Calculated properties

r2SCAN-D4//ωB97X-D3(BJ) run on gas-phase EI fragmentation of Sr(allyl) giving Sr⁺ + allyl• + 2e⁻ (remark: not checked against measurements) finished: 0 K thermochemical threshold energy = 7.21 eV
CCSD(T)//ωB97X-D3(BJ) run on gas-phase reaction Si(CH3)3(N(CH3)2) + Si(OH)3(Si(OH)3) → Si(CH3)3(Si(OH)3) + Si(OH)3(N(CH3)2), second reactant: a molecular model of an oxygen vacancy, which is an Si-Si bond; surface modeled: silica (remark: not checked against measurements) finished: 298 K reaction enthalpy = -18.5 kJ/mol
optB88-vdW//rev-vdW-DF2 run on I2* cracking to 2 atomic I* on a NiAl(110) slab with an Al/Ni mixed termination (remark: the same calculation in rev-vdW-DF2 missed its lab check; no saddle, as the path falls straight to the products; a reactant or product has no intact minimum) finished: maximum energy along the proposed reaction path, relative to the gas-phase reactant = -2.47 eV
HSE06 on r2SCAN geometries run on a-InGaZnO4 cooled at a rate of 270 × 10¹² K/s, O atom (bonded to 1 Ga and 2 Zn at 1.83 to 1.91 Å), quenched sample no. 3, free of defects (remark: such values missed their lab check; a learned potential made the glass) finished: ¹⁷O QCC (C_Q) = 5.33 MHz
ωB97X-D3(BJ) run on gaseous SO(OH)⁺, singlet, cation of: hydroxooxosulfur finished: Hirshfeld charge of the sulfur atom = 0.81 e, Hirshfeld charge of the lone O atom attached to the central S atom = -0.06 e, Hirshfeld charge on the OH ligand = 0.25 e
r2SCAN+rVV10 run on wz-AlN with a cation-site Gd concentration of 16.7%, (0001) film, -1% epitaxial strain, one Al40Gd8N48 SQS supercell (remark: this method missed its lab check) finished: high-frequency dielectric constant perpendicular to the c axis = 4.84, ε_zz^∞ (z ∥ c) = 4.98
B2GP-PLYP-D3(BJ)//ωB97X-D3(BJ) run on gas-phase dissociative ionization e⁻ + MgH(OEt) → Mg(OEt)⁺ + H + 2 e⁻ (remark: not checked against measurements) finished: 0 K thermochemical threshold energy = 10.17 eV
r2SCAN meta-GGA run on amorphous In-Ga-Zn-O (In:Ga:Zn = 4:1:1), In atom (bonded to 6 O; 3.89 Å from the defect) at interstitial H (charge -1; as a hydroxyl; nearest metals Zn at 2.5 Å, In at 2.8 Å, In at 2.8 Å, Ga at 3.0 Å and Ga at 3.1 Å) (remark: not checked against measurements; a learned potential made the glass; it may ionize in a larger cell; metals trap two of the electrons, and in HSE06 such forms are almost never as stable as charge +1; without the cell's charged background, about 0.2 eV higher per unit of positive charge; with the core hole its sign may differ) finished: initial-state In 1s core-level binding energy shift relative to the In average in the defect-free film = -0.18 eV, In 1s binding energy shift in the initial-state approximation, relative to the same atom without the defect = -0.11 eV
HSE06 (partly with r2SCAN force constants) + T-matrix and Boltzmann transport run on β-silicon nitride, In replacing Si, orientationally averaged, -3 charge state, In displaced on relaxation into an interstitial–vacancy-like pair, without phonon–carrier scattering (remark: the same calculation in r2SCAN missed its lab check on dopants that give free carriers; the defect's scattering is probably a little low; this method makes the pure crystal's conductivity far too high) finished: lattice contribution to the thermal conductivity at 300 K with 1 × 10¹⁷ defects per cm³ = 203 W/(m·K), phonon thermal conductivity at 300 K and a defect density of 1 × 10¹⁸ cm⁻³ = 192 W/(m·K), lattice thermal conductivity at 300 K for a defect concentration of 1 × 10¹⁹ cm⁻³ = 144 W/(m·K), lattice thermal conductivity (LTC) with 1 × 10^20 defects/cm^3 at T = 300 K = 59.2 W/(m·K)
ωB97M-V//ωB97X-D3(BJ) run on gas-phase reaction MoH2Cp2 + Si(NH2)4 → MoH(NH2)Cp2 + SiH(NH2)3, second reactant: a molecular model of an amino group; surface modeled: silicon nitride (remark: not checked against measurements) finished: 298 K reaction enthalpy = 141.7 kJ/mol, ΔG of reaction at 100 °C and 1 bar = 131.8 kJ/mol, ΔG of reaction at 200 °C and 1 bar = 129.3 kJ/mol, ΔG of reaction at 300 °C and 1 bar = 126.8 kJ/mol, ΔG of reaction at 400 °C and 1 bar = 124.3 kJ/mol
transition-state theory on r2SCAN+rVV10 run on monoclinic ZrO2(-111), hydroxylated (4.5 bridging OH per nm²), HfCl4 adsorbed on a full inhibitor layer of bis(dimethylamino)dimethylsilane (bound by SiMe2(NMe2)2 + H* → SiC4H12N* + C2H7N; 2.3 per nm²), less one molecule per cell,, supercell area 1.33 nm², p_gas = 10 Pa (remark: not checked against measurements; with estimated vibrations) finished: common logarithm of the fraction of sites occupied by the intact molecule at equilibrium at 250 °C, disregarding reactions = 0.0
HISS run on an O dangling bond (backed by one Si) near the interface of SiO2 on Si(001) (model 2), 3.4 Å into the amorphous SiO2 from interface 2, total charge 0, reaction: O-H → bare O + H in a nearby bond (remark: one path at one site in one model; an end point may not be fully relaxed; not checked against measurements) finished: E_a,fwd = 3.89 eV
HSE06 hybrid DFT run on ordered Ga0.125Al0.875N (space group Cm), Mg replacing Ga, ordered alloy (remark: a further charge may be stable; not checked against measurements) finished: most positive stable charge = 0.00 e, lowest stable defect charge state = -1 e
ωB97M-V/SMD//B3LYP-D4 run on first transition state in the aqueous cleavage of the Si-N bond of SiH3-NHSiH3 (a cluster model of hydrogen-rich nitride or polysilazane) by HF2⁻, 3 further explicit waters, etchant at 1 mol/L, associative path; at this point: Si-F forms and H transfer finished: Wiberg bond order between the central Si and the leaving N = 0.67, IAO-derived charge of the silicon center = 0.97 e, IAO charge q(N) of the leaving atom = -1.05 e, Si-F WBO (bond being formed) = 0.26
HSE06 ΔSCF on r2SCAN+rVV10 geometries run on amorphous Al2O3 with 7.2 F atoms/nm² (remark: its lab check passed, but had no case like this; one small patch, and a learned potential made the glass; the surface is metastable, as it has a lower form; its calibration, in a metal, may not carry over) finished: bulk-like Al 2p3/2 binding energy at about 5 Å depth (vacuum-level reference, calibrated using one measured line) = 81.20 eV
r2SCAN-D4//ωB97X-D3(BJ) run on electron-induced dipolar dissociation of gaseous SnF(NH2)2 into F⁻ and Sn(NH2)2⁺ (remark: not checked against measurements) finished: 0 K thermochemical threshold energy = 8.38 eV